DFT results

According to HSE06 hybrid DFT, a Ta substitutional on Ti (Ta_Ti) in perovskite AlTi3C (substituted fraction x = 1/24) has a substitution energy of 0.7 eV.